Computed values

Within PET-MAD-S 1.6 (machine-learned potential), Al$_3$InGa$_4$As$_8$ (P3m1, #156) is found to have a shear modulus (VRH average) of 37.81 GPa, a VRH Young's modulus of 94.89 GPa, an elastic stiffness constant C$_{11}$ of 119.9 GPa, an elastic stiffness constant C$_{12}$ of 43.17 GPa, an elastic stiffness constant C$_{13}$ of 28.32 GPa and an elastic stiffness constant C$_{33}$ of 141.6 GPa.